Computed values

With LDA+SOC, we obtain for a sheet of Ge4Se3S (remark: doubtful: it includes the strain energy of another functional's geometry) an E_mix (reference: GeSe and GeS sheets of the same type) of 3.694 meV atom⁻¹. Calculations on a two-dimensional (2D) nanosheet of Ge₂SeS with optB86b-vdW (remark: doubtful: it includes the strain energy of another functional's geometry) yield an E_mix (reference: GeSe and GeS sheets of the same type) of 5.750 meV atom⁻¹.